Formula	Functional	Result
SiN(C(CH3)(NCH(CH3)2))(CH(CH3)2) adsorbed on the Si termination of CoSi2(111)	rev-vdW-DF2	d(N_ads–Si_surf), shortest 1.90 Å; d(Si_ads–Co_surf), shortest 2.39 Å; nearest-neighbour distance from adsorbate Si to surface Si 2.42 Å; r_max(C–C), adsorbate-internal bonds 1.53 Å; maximum C-N bond length within the adsorbate 1.50 Å; N–Si bond length in the adsorbate 1.80 Å
Ni/Si-terminated NiSi(111) with adsorbed CH3NHCH2CH2N(CH3)CH3	rev-vdW-DF2	d(N_ads–Si_surf), shortest 2.08 Å; maximum C-N bond length within the adsorbate 1.50 Å; d(C–C) in the adsorbate 1.53 Å